Simulation summary

Within SCAN+rVV10, a V<sub>Si</sub><sup>×</sup> center (site 1 of 3) in Ca<sub>2</sub>RhPt<sub>3</sub>Si<sub>4</sub> [P-4m2] (40-atom supercell, referenced to the pure elements) (remark: doubtful: it includes the strain energy of another functional's geometry) is found to have a formation energy of 1.8 eV.
Within LDA, a V<sub>Ni</sub><sup>×</sup> center in LuNi<sub>4</sub>Cd [F-43m] (24-atom supercell, referenced to the pure elements) (remark: doubtful: it includes the strain energy of another functional's geometry) is found to have a formation energy of 1.9 eV.
Within PBEsol, a Ca<sub>i</sub><sup>×</sup> center in Ca<sub>2</sub>Ag<sub>4</sub>Al<sub>5</sub> [Fmmm] (33-atom supercell, referenced to the pure elements) is found to have a formation energy of 0.5 eV.
A Vac<sub>V</sub><sup>×</sup> center in VMoC [P3m1] (27-atom supercell, referenced to the pure elements) was studied in vdW-DF-cx (remark: doubtful: it includes the strain energy of another functional's geometry), where its formation energy equals 4.4 eV.
Within HSE06, a neutral Te vacancy (site 3 of 3) in Pd3AuTe8 [C2/m] (36-atom cell, from the pure elements) (remark: doubtful: it includes the strain energy of another functional's geometry) is found to have a formation energy of 0.8 eV.
A neutral Ni-on-Rh antisite (site 1 of 2) in RuRh2NiAl4 [Amm2] (32-atom cell, from the pure elements) was studied in HSE06 (remark: doubtful: it includes the strain energy of another functional's geometry), where its formation energy equals 1.8 eV.
Within PBEsol, a N<sub>i</sub><sup>×</sup> center in ZrTi<sub>3</sub>V<sub>2</sub>Si<sub>6</sub> [Pm] (24-atom supercell, referenced to the pure elements) is found to have a formation energy of -0.9 eV.
Within SOGGA, a V<sub>Zr</sub><sup>×</sup> center (3-fold site) in Hf<sub>2</sub>Zr<sub>3</sub>N<sub>4</sub> [P-3m1] (36-atom supercell, referenced to the pure elements) (remark: doubtful: it includes the strain energy of another functional's geometry) is found to have a formation energy of 3.7 eV.